Calculated properties

## Ga1 In1 Te4 Zn1 in I-4, #82
PBEsol0 results
remark: doubtful: it includes the strain energy of another functional's geometry
mixing energy relative to ZnIn₂Te₄ and ZnGa₂Te₄ in the I-4 structure: 2.428 meV/atom